First-principles data

- ZB GaAs, Ge_As: hybrid DFT (HSE06) (remark: not checked against measurements) highest stable charge 0.00 e, lowest stable charge -1 e
- gas-phase reaction InEt3 + HF → InEt2F + C2H6: transition-state theory on PBE0-D3(BJ) (remark: not checked against measurements; the reactants first form a complex; the barrier from the reactants' complex may be much higher) log10 of the rate per molecule in s⁻¹ under 100 Pa of the co-reactant (200 °C) 3.3, log10 of the rate per molecule in s⁻¹ under 100 Pa of the co-reactant (300 °C) 3.2, log10 of the rate per molecule in s⁻¹ under 100 Pa of the co-reactant (400 °C) 3.1